First-principles data

According to DFT (r2SCAN), a free-standing 0.63 nm diameter [100] nanowire of Ru2Al3 (I4/mmm) (7 atoms per repeat, as Al4Ru3) has a share of the bulk's bonds lost in the ideal cut (bonds of up to 3.18 Å) of 41 % and a share of undercoordinated atoms in the ideal cut of 100 %.
At the DFT (r2SCAN) level, a freestanding nanowire (growth direction [110], diameter 0.44 nm) of intermetallic Os₂Al₃ (I4/mmm) (5 atoms/cell, cell formula Al₃Os₂) shows a share of the bulk's bonds lost in the ideal cut (bonds of up to 3.2 Å) of 60 % and a share of undercoordinated atoms in the ideal cut of 100 %.
According to DFT (r2SCAN), a free-standing 0.93 nm diameter [100] nanowire of Mo2N (I41/amd) (24 atoms per repeat, as Mo16N8) has a share of the bulk's bonds lost in the ideal cut (bonds of up to 2.51 Å) of 17 % and a share of undercoordinated atoms in the ideal cut of 50 %.
According to DFT (r2SCAN), a free-standing 1.07 nm diameter [110] nanowire of ZrN (Fm-3m) (24 atoms per repeat, as Zr12N12) has a share of the bulk's bonds lost in the ideal cut (bonds of up to 2.75 Å) of 21 % and a share of undercoordinated atoms in the ideal cut of 58 %.
At the DFT (r2SCAN) level, a free-standing 1.18 nm diameter [110] nanowire of OsSi (Pm-3m) (36 atoms per repeat, as Os18Si18) shows a share of the bulk's bonds lost in the ideal cut (bonds of up to 3.05 Å) of 22 % and a share of undercoordinated atoms in the ideal cut of 67 %.
At the DFT (r2SCAN) level, a freestanding nanowire (growth direction [110], diameter 2.03 nm) of scandium trialuminide (Al₃Sc) (Pm3̄m) (110 atoms/cell, cell formula Al₈₂Sc₂₈) shows a share of the bulk's bonds lost in the ideal cut (bonds of up to 3.47 Å) of 13 % and a share of undercoordinated atoms in the ideal cut of 42 %.
At the DFT (r2SCAN) level, a freestanding nanowire (growth direction [110], diameter 0.92 nm) of diplatinum silicide (Pt₂Si) (I4/mmm) (24 atoms/cell, cell formula Pt₁₆Si₈) shows a share of the bulk's bonds lost in the ideal cut (bonds of up to 2.97 Å) of 23 % and a share of undercoordinated atoms in the ideal cut of 75 %.
According to DFT (r2SCAN), a free-standing 0.48 nm diameter [110] nanowire of Al3Hf (I4/mmm) (D022 structure, 6 atoms per repeat, as Al4Hf2) has a share of the bulk's bonds lost in the ideal cut (bonds of up to 3.33 Å) of 56 % and a share of undercoordinated atoms in the ideal cut of 100 %.